{"compound": "SnGeSi7C3", "space_group": "Cm", "method": "r²SCAN", "density of states N(E) averaged over approximately E_F ± 0.4 eV [states/eV per atom]": 0.160}
{"compound": "ReW3S4Te4", "space_group": "Pm", "method": "rev-vdW-DF2", "density of states N(E) averaged over approximately E_F ± 0.4 eV [states/eV per atom]": 0.239}
{"compound": "Ni2AuCuIn8", "space_group": "P422", "system": "+0.75% shear, axes [001] and [110]", "method": "DFT-LDA", "density of states N(E) averaged over approximately E_F ± 0.4 eV [states/eV per atom]": 0.428}
{"compound": "TaHf5O12", "space_group": "C2/m", "method": "GGA-PBEsol", "density of states N(E) averaged over approximately E_F ± 0.4 eV [states/eV per atom]": 0.323}